r2SCAN gives Sc4Co3Au [P4/mmm] a density of electronic states at ε_F of 0.38 per eV per atom. r²SCAN+rVV10 predicts that monoclinic GdBr3·6H2O [P2/c] has a ΔE_f of -1.31 eV per atom.